{"formula": "MgSbO2Cl", "sg": "P21/m", "xc": "HSE06+D3", "cell volume per atom [Å³ per atom]": 15}
{"formula": "K2PtP2", "sg": "No. 63", "xc": "r²SCAN+rVV10", "crystal density [g cm⁻³]": 4.17, "decomposition energy (negative if stable) [meV per atom]": 272, "atomization energy per atom [eV per atom]": 3.40, "DOS at EF [per eV per atom]": 0.38}
{"formula": "Mg2NiH4", "sg": "No. 92", "xc": "r²SCAN", "net magnetization [μB/atom]": 0.0}
{"formula": "monoclinic Li3InCl6", "sg": "C2/m", "xc": "r²SCAN+rVV10", "theoretical Eg [eV]": 4.1}
{"formula": "Hf2NbP2N", "sg": "No. 160", "xc": "r²SCAN", "net magnetization [μB/atom]": 0.0}
{"formula": "NaRaF3", "sg": "P4/mbm", "xc": "r²SCAN+rVV10", "remark": "without LO-TO splitting", "highest-frequency Γ mode without LO–TO splitting [1/cm]": 414}
{"formula": "Pb2ScSbO6", "sg": "No. 146", "xc": "HSE06", "theoretical Eg [eV]": 4.1}
{"formula": "BaPb3Cl8", "sg": "No. 221", "xc": "PBEsol, harmonic", "lowest Γ-point optical phonon frequency (PBEsol, negative if imaginary) [1/cm]": 31, "PBEsol wavenumber of the highest mode at q = 0 with no LO-TO correction [1/cm]": 204, "lowest phonon frequency at cell-doubling q-points (PBEsol, negative if imaginary) [1/cm]": 27, "most negative imaginary-mode wavenumber calculated with the PBEsol functional (0 if none) [1/cm]": 0, "maximum lattice vibrational frequency at the PBEsol level [1/cm]": 207, "PBEsol mean phonon frequency ⟨ω⟩ [1/cm]": 111}